First-principles data

extra O atom at an interstitial site near the amorphous HfO2/amorphous In2O3 interface, site 0.0 Å deep on the a-HfO2 side of interface 1, coordination 1 Hf + 2 O for q = +2, 2 Hf + 1 In for q = -2 | TASK (remark: one site in one model; a metastable level in HSE06; not converged with the cell's size; the same calculation in HSE06 missed its lab check) | thermodynamic transition level ε(0/-1) relative to the valence band maximum of amorphous In2O3: 1.34 eV | thermodynamic transition level ε(-1/-2) relative to the valence band maximum of amorphous In2O3: 0.72 eV